Calculated properties

compound & symmetry & system & functional & result \\
\hline
Pd2Zn3Al2 & C2/m & (100) surface, 8.7 Å film & HSE06 hybrid DFT & E$_{vac}$ − E$_{F}$ 4.42 eV \\
Ga$_{2}$AlSb$_{3}$ & Cmc2$_{1}$ & (100) face, 19.4 Å thin film & HSE06 hybrid DFT & calculated lowest direct band-gap energy E$_{dir}$ 1.419 eV \\
SrPt2ZnGe & - & (100) film, about 9 Å thick (on the ordered crystal's own axes) & HSE06 hybrid DFT & calculated VBM–CBM gap 0.00 eV \\
Ta3Sn & Pm-3n & Bi substituting for Ta, 1 in 24 & HISS & average DOS within approximately ±0.4 eV of the Fermi level 0.483 states/eV per atom \\
Ag$_{2}$Cu$_{7}$ & R$\bar{3}$ & gold-for-copper substitution (next to 6 Ag and 6 Cu), 1/28 substitution & r2SCAN meta-GGA & average DOS within approximately ±0.4 eV of the Fermi level 0.284 states/eV per atom \\
RuCu$_{2}$Al$_{3}$ & P4/mmm & - & PET-OMat-S (machine-learned potential) & elastic stiffness c44 94.67 GPa; Hill-averaged Poisson ratio 0.278; aggregate compressional wave velocity V$_{P}$ 6.077 km/s; aggregate shear-wave velocity V$_{S}$ 3.371 km/s; Debye temperature from elastic constants 470.5 K \\
ordered Ga$_{0.875}$Al$_{0.125}$As & Fmm2 & - & PBEsol+D3 & calculated largest E$_{g}$ near the Fermi energy 0.646 eV; calculated energy gap between occupied and unoccupied states 0.646 eV \\
BaSnCuSe$_{3}$ & P2$_{1}$/m & - & r2SCAN meta-GGA & V/N 27.2 Å³ per atom \\
Mg4PdAu2 & R-3m & - & DFT (PBEsol) & softest optical mode frequency at q = 0 (negative if unstable) 59.96 cm^-1 \\
YRu$_{4}$P$_{2}$ & P4$_{2}$/mnm & copper-for-ruthenium substitution, 1/16 substitution & r2SCAN meta-GGA & substitution energy E$_{sub}$ 0.53 eV \\
BaCuAs & Cmcm & - & MACE-MPA-0 (machine-learned potential) & V/N 25.6 Å³ per atom \\
Ru2CoNi & R-3m & (11-20) surface, 6.5 Å film & MACE-MPA-0 (machine-learned potential) & surface formation energy 2.45 J/m2 \\
GaAlAsSb & Pmm2 & (100) face, 18.8 Å thin film & MACE-MPA-0 (machine-learned potential) & surface formation energy 0.51 J/m2 \\
MgCuInTe3 & Cm & (010) surface, 6.6 Å film & MS0 & conduction band minimum below the vacuum level 3.96 eV \\
Ca$_{2}$RhPd$_{3}$Ge$_{4}$ & P$\bar{4}$m2 & - & vdW-DF3-opt1 & formation energy -0.73 eV atom⁻¹ \\
PdTe$_{2}$ & P$\bar{3}$m1 & iridium-for-palladium substitution, doped with 25% iridium & WC & average DOS within approximately ±0.4 eV of the Fermi level 0.418 states/eV per atom \\